DFT results

[harmonic transition-state theory on RPBE//rev-vdW-DF2] the reaction H2O* + Cl* → HCl* + OH* on Al-terminated Al3Ta(110): log10 kb (s⁻¹ per site, unit coverages) at 300 °C = 10.6
[harmonic transition-state theory on RPBE//rev-vdW-DF2] reaction Cu(CH3C(O)CHC(CH2)O)(P(CH3)3)* → Cu(P(CH3)3)* + CH3C(O)CHC(CH2)O* on Al-terminated θ-CuAl2(001) (remark: no saddle was found on the path; a reactant or product has no intact minimum): log10 kb (s⁻¹ per site, unit coverages) at 300 °C = 4.9